Within DFT (r2SCAN), Tb2Ag2Zn15 in R-3m is found to have a density of 8.36 g/cm³, an energy above competing phases of -2 meV/atom and a states at Fermi level of 0.35 per eV per atom.

Within DFT (r2SCAN), Ni15Ti4O24 in P-3m1 is found to have a bulk modulus of 198 GPa.

a (210)-oriented Cs2NaMoCl6 double perovskite surface was studied in r2SCAN+U+rVV10, where its surface energy equals 0.39 J/m².

LaZnTl in P63/mmc was studied in DFT (r2SCAN), where its formation energy equals -0.46 eV per atom.

Within DFT (r2SCAN), a (311)-oriented Y2Ir6B surface in Fm-3m is found to have a surface energy of 2.50 J/m².

CsPI3 in P21/c was studied in G0W0 with spin-orbit coupling, where its calculated band gap equals 3.14 eV.

a (111)-oriented Cu2PtGa surface in P4/mmm was studied in DFT (r2SCAN), where its surface energy equals 1.23 J/m².

Within r2SCAN+D4, SbAsSe3 in P21/c is found to have a volume of 28.0 Å³ per atom.